First-principles data

At the a collision-limit estimate on r2SCAN-D4//PBE0-D3(BJ) level, the gas-phase reaction La(nacnac)3 → La(nacnac)2 + nacnac (nacnac: N,N'-dimethyl-2,4-pentanediiminato) (remark: not checked against measurements; the functionals disagree widely) shows a log10 of an upper bound on the high-pressure rate constant in s⁻¹ at 200 °C of -23.0, a log10 of an upper bound on the high-pressure rate constant in s⁻¹ at 300 °C of -15.3 and a log10 of an upper bound on the high-pressure rate constant in s⁻¹ at 400 °C of -9.9. According to a collision-limit estimate on ωB97M(2)//PBE0-D3(BJ), the gas-phase reaction GaPhCl2 → GaCl2 + Ph (remark: not checked against measurements) has a log10 of an upper bound on the high-pressure rate constant in s⁻¹ at 200 °C of -21.0, a log10 of an upper bound on the high-pressure rate constant in s⁻¹ at 300 °C of -13.9 and a log10 of an upper bound on the high-pressure rate constant in s⁻¹ at 400 °C of -8.9. At the a collision-limit estimate on ωB97M(2)//PBE0-D3(BJ) level, the gas-phase reaction SeHMe → SeMe + H (remark: not checked against measurements) shows a log10 of an upper bound on the high-pressure rate constant in s⁻¹ at 200 °C of -18.9, a log10 of an upper bound on the high-pressure rate constant in s⁻¹ at 300 °C of -12.8 and a log10 of an upper bound on the high-pressure rate constant in s⁻¹ at 400 °C of -8.5. According to a collision-limit estimate on PBE0-D3(BJ), the gas-phase reaction Ti(CF3)Cl3 → TiCl3 + CF3 (remark: not checked against measurements) has a log10 of an upper bound on the high-pressure rate constant in s⁻¹ at 200 °C of -0.5, a log10 of an upper bound on the high-pressure rate constant in s⁻¹ at 300 °C of 2.9 and a log10 of an upper bound on the high-pressure rate constant in s⁻¹ at 400 °C of 5.3. According to a collision-limit estimate on CCSD(T)//PBE0-D3(BJ), the gas-phase reaction PH2Ph → PH2 + Ph (remark: not checked against measurements; a structure keeps a stray imaginary mode) has a log10 of an upper bound on the high-pressure rate constant in s⁻¹ at 200 °C of -19.5, a log10 of an upper bound on the high-pressure rate constant in s⁻¹ at 300 °C of -13.0 and a log10 of an upper bound on the high-pressure rate constant in s⁻¹ at 400 °C of -8.4. At the a collision-limit estimate on ωB97M(2)//PBE0-D3(BJ) level, the gas-phase reaction TiCl3(NEt2) → TiCl3 + NEt2 (remark: not checked against measurements) shows a log10 of an upper bound on the high-pressure rate constant in s⁻¹ at 200 °C of -15.7, a log10 of an upper bound on the high-pressure rate constant in s⁻¹ at 300 °C of -9.6 and a log10 of an upper bound on the high-pressure rate constant in s⁻¹ at 400 °C of -5.3. According to a collision-limit estimate on PBE0-D3(BJ), the gas-phase reaction PMe2Et → PMe2 + Et (remark: not checked against measurements) has a log10 of an upper bound on the high-pressure rate constant in s⁻¹ at 200 °C of -11.8, a log10 of an upper bound on the high-pressure rate constant in s⁻¹ at 300 °C of -6.3 and a log10 of an upper bound on the high-pressure rate constant in s⁻¹ at 400 °C of -2.5. At the a collision-limit estimate on r2SCAN-D4//PBE0-D3(BJ) level, the gas-phase reaction Co(MeCp)(C4H6) → Co(C4H6) + MeCp (C4H6: butadiene) (remark: not checked against measurements; a ground state's spin is unsure) shows a log10 of an upper bound on the high-pressure rate constant in s⁻¹ at 200 °C of -23.4, a log10 of an upper bound on the high-pressure rate constant in s⁻¹ at 300 °C of -15.6 and a log10 of an upper bound on the high-pressure rate constant in s⁻¹ at 400 °C of -10.1.